First-principles data

| Crystal | Space group | Case | Theory | Remark | Axial hyperfine parameter b of ⁹¹Zr (defined by A∥ = a + 2b) [MHz] |
|---|---|---|---|---|---|
| monoclinic ZrO2 | P21/c | oxygen divacancy, charge -1, spin 1/2, on the O site with 4 Zr at a mean 2.21 Å and the O site with 4 Zr at a mean 2.21 Å, about Ci symmetry, nucleus: Zr with 7 O at 2.05 to 2.28 Å, 4.07 Å from the atom with the most spin, mean of 2 alike | r2SCAN on HSE06 geometries | hardly checked against measurements for such a metal; the orbital term is left out, and may be large; the isotropic part lacks core polarization; in a test radical the isotropic part was over 25% off the all-electron value | 0.13 |